First-principles data

Mg3ZnO4 (R-3m) by r2SCAN+D4 → computed band gap 3.85 eV
orthorhombic Ni2PtPd3Si3 (Amm2) by LDA → computed band gap 0.00 eV